According to vdW-DF-cx, Mn<sub>2</sub>Fe(001) (C2/c) (3.9 Å film) has an E<sub>vac</sub> − E<sub>F</sub> of 4.94 eV.